First-principles data

Calculations on a (10-11) film of SrO (about 15 Å thick, with S for the outermost O) with HSE06 hybrid DFT yield a calculated energy band gap of 2.1 eV.
Calculations on the (010) surface of monoclinic AlGa2As3 in Cc (3.5 Å thick film) with HLE16 yield a calculated energy band gap of 2.5 eV.
With HSE06 hybrid DFT, we obtain for a (10-10) film of PdAuSb2 (about 15 Å thick) a calculated energy band gap of 0.0 eV.
Calculations on the (010) surface of monoclinic HgCdSe2 in Cm (4.3 Å thick film) with HISS yield a calculated energy band gap of 2.5 eV.
Calculations on trigonal NiCoMo in P3m1 with r2SCAN meta-GGA yield a calculated energy band gap of 0.0 eV.
Calculations on tetragonal IrFe7 in I4/mmm with HSE06 hybrid DFT yield a calculated energy band gap of 0.0 eV.
With r2SCAN meta-GGA, we obtain for the (100) surface of tetragonal Rh2Ti2Y in I4/mmm (4.2 Å thick film) a calculated energy band gap of 0.0 eV.
With HSE06 hybrid DFT, we obtain for Ca2CdO3 in Immm a calculated energy band gap of 3.6 eV.
Calculations on hexagonal GaMg2 in P6_3/mmc with WC yield a calculated energy band gap of 0.0 eV.
With HSE06 hybrid DFT, we obtain for tetragonal Zr2SiGeO8 in I-4m2 a calculated energy band gap of 6.5 eV.
Calculations on cubic WBaO3 in Pm-3m with HSE06 hybrid DFT yield a calculated energy band gap of 0.0 eV.
Calculations on the (001) surface of monoclinic Bi2In2Au3 in C2/m (11.5 Å thick film) with HSE06 hybrid DFT yield a calculated energy band gap of 0.0 eV.
Calculations on monoclinic HfSrBaSe4 in Pm with SOGGA11-X yield a calculated energy band gap of 4.7 eV.
With r2SCAN+SOC, we obtain for the (001) surface of orthorhombic AuPd2La in Pmma (20.5 Å thick film) a calculated energy band gap of 0.0 eV.
Calculations on hexagonal CaRbCO3F in P-6m2 with GAM yield a calculated energy band gap of 4.2 eV.
Calculations on rhombohedral SnPb4S4Te in R3m with HSE03 yield a calculated energy band gap of 0.6 eV.